Crystal  Symmetry  Case  Method  Result
Sc7Si2Te2  Imm2  substitutional P on the Te site (PTe) (7-fold site), 1 in 6  HISS  density of states N(E) averaged over approximately E_F ± 0.4 eV 0.556 states/eV per atom
Ag6Al  R-3  -  SevenNet-0 (machine-learned potential)  elastic stiffness constant C44 13.78 GPa; Poisson's ratio ν_H in the Hill approximation 0.421; longitudinal acoustic velocity (polycrystalline average) 3.514 km s⁻¹; polycrystalline shear wave velocity 1.299 km s⁻¹; Debye temperature from elastic constants 168.7 K